First-principles data

- Co4PdSe8 (cobalt palladium selenide) (I-4m2, no. 119), substitutional Al on the Co site, 1/8 substitution: DFT-LDA (remark: doubtful: it includes the strain energy of another functional's geometry) substitution energy -1.07 eV
- Ti3NbGe8 (C222), Hf substituting for Ti (site 2 of 2), 1 in 6: PET-OMat-S (machine-learned potential) substitution energy 0.02 eV
- Pt (I4/mmm), Lu substituting for Pt, 1 in 36: HSE06 hybrid DFT substitution energy -4.56 eV
- Ga7P3As4 (R3), Se substituting for As (site 2 of 2), 1 in 8: DFT-LDA (remark: doubtful: it includes the strain energy of another functional's geometry) substitution energy 0.47 eV
- Ca6As3O2 (Fmmm, no. 69), substitutional P on the As site (8-fold site), 1/9 substitution: PET-OMat-S (machine-learned potential) substitution energy 0.00 eV
- niobium(IV) selenide (P-6m2, no. 187), substitutional Si on the Se site (site 4 of 4), 1/24 substitution: HSE06+D3(BJ) substitution energy 3.03 eV
- ordered Hg0.5Zn0.5S0.5Se0.5 (Cm, no. 8), substitutional Te on the S site (next to 1 Hg and 3 Zn), 1/9 substitution: PET-OMat-S (machine-learned potential) substitution energy 0.21 eV
- Ta3AlB8 (tantalum aluminum boride) (P6/mmm, no. 191), substitutional Nb on the Ta site (site 1 of 2), 1/12 substitution: HSE06 hybrid DFT (remark: doubtful: it includes the strain energy of another functional's geometry) substitution energy -0.27 eV
- mullite-type Al4Bi2O9, substitutional Cd on the Al site (6-fold site), 1/8 substitution: r2SCAN+D3(BJ)-ATM substitution energy 7.83 eV
- Ti-Fe-Pt compound TiFePt2 (P4/mmm, no. 123), substitutional Ni on the Fe site, 1/8 substitution: MACE-MPA-0 (machine-learned potential) substitution energy -0.35 eV
- LaCoGa6 (P4/mmm), Al substituting for Ga (next to 2 Co and 3 Ga), 1 in 24: DFT (PBEsol) substitution energy -0.14 eV
- La5Y3S8 (lanthanum yttrium sulfide) (R-3m, no. 166), substitutional Sr on the La site (site 1 of 3), 1/10 substitution: PET-OMat-S (machine-learned potential) substitution energy 0.35 eV
- Al3B5P5As3 (P3m1, no. 156), substitutional S on the P site (site 1 of 5), 1/15 substitution: DFT (PBEsol) (remark: doubtful: the cells may differ in a second way, such as a distortion that only some of them made, so their differences needn't come from the stated change) substitution energy 1.11 eV
- cobalt distannide (I4/mcm, no. 140), substitutional Cr on the Co site, 1/8 substitution: AM05 (remark: doubtful: it includes the strain energy of another functional's geometry) substitution energy 1.04 eV
- Ag3PSe4 (Pmn2_1, no. 31), substitutional Bi on the Ag site (site 2 of 2), 1/12 substitution: SevenNet-l3i5 (machine-learned potential) substitution energy -0.02 eV
- IrPt4Pd3 (C2/m), Au substituting for Pd (next to 4 Pd and 8 Pt), 1 in 12: BEEF-vdW (remark: doubtful: it includes the strain energy of another functional's geometry) substitution energy 0.20 eV
- Zr3O (zirconium oxide) (R-3c, no. 167), substitutional Nb on the Zr site, 1/24 substitution: DFT (PBEsol) substitution energy 0.85 eV
- orthorhombic zinc silicon nitride, substitutional Ni on the Zn site, 1/8 substitution: r2SCAN+rVV10 substitution energy 1.52 eV
- TaTi2C3 (tantalum titanium carbide) (P-3m1, no. 164), substitutional B on the C site (next to 3 Ta and 3 Ti), 1/12 substitution: r2SCAN+SOC substitution energy 0.63 eV
- B11 TiAg (P4/nmm), Na substituting for Ti, 1 in 16: HSE06 hybrid DFT substitution energy 2.83 eV
- Sc2Ir (Fd-3m), W substituting for Sc (6-fold site), 1 in 16: DFT (PBEsol) substitution energy 1.06 eV
- HgSr2O2Br2 (C2/m, no. 12), substitutional Zn on the Hg site, 1/4 substitution: r2SCAN meta-GGA substitution energy -1.55 eV
- TiRuSi (titanium ruthenium silicide) (Pnma, no. 62), substitutional As on the Si site, 1/8 substitution: HSE06 hybrid DFT substitution energy 0.34 eV
- OsHCl6 (C2/m, no. 12), substitutional Mn on the Os site, 1/4 substitution: rVV10 substitution energy -1.47 eV